First-principles data

Formula	Case	Theory	Remark	O 1s XPS binding energy referred to the vacuum level of the surface before adsorption and calibrated to a single measured peak [eV]	O 1s CLS relative to the substrate component [eV]
OH-terminated α-cristobalite SiO$_{2}$(101) bearing 4.9 single Si–OH groups per square nanometer	O atom (in C4H11O2Si; bonded to C and Si; accepting an H bond from O) of the adsorbed product of the step O-Si(nPr)(OMe)2* + H2O → O-Si(nPr)(OH)(OMe)* + MeOH (earlier: Si(nPr)(OMe)3 binds at O-H and loses OMe as MeOH), coverage 0.61 × 10¹⁴ cm⁻²	HSE06 ΔSCF on r2SCAN+rVV10 geometries	its lab check passed, but had no case like this; the product may have lower forms	538.08	0.13